Calculated properties

[transition-state theory with Eckart tunneling on r2SCAN-D4//ωB97X-D3(BJ)] vapour-phase ligand metathesis PtH(CH3)(1,5-C8H12) + SiH4 → PtH2(1,5-C8H12) + SiH3CH3, cod: 1,5-cyclooctadiene (remark: not checked against measurements): log10 of the bimolecular rate constant in cm³/(molecule·s) at 100 °C (high-pressure limit) = -25.9, log10 of the bimolecular rate constant in cm³/(molecule·s) at 200 °C (high-pressure limit) = -23.5, log10 of the bimolecular rate constant in cm³/(molecule·s) at 300 °C (high-pressure limit) = -21.8, log10 of the bimolecular rate constant in cm³/(molecule·s) at 400 °C (high-pressure limit) = -20.7
[transition-state theory with Eckart tunneling on r2SCAN-D4//ωB97X-D3(BJ)] the gas-phase ligand exchange AlHF2 + SiH4 → AlH2F + SiH3F (remark: not checked against measurements): log10 of the bimolecular rate constant in cm³/(molecule·s) at 100 °C (high-pressure limit) = -19.3, log10 of the bimolecular rate constant in cm³/(molecule·s) at 200 °C (high-pressure limit) = -18.0, log10 of the bimolecular rate constant in cm³/(molecule·s) at 300 °C (high-pressure limit) = -17.1, log10 of the bimolecular rate constant in cm³/(molecule·s) at 400 °C (high-pressure limit) = -16.4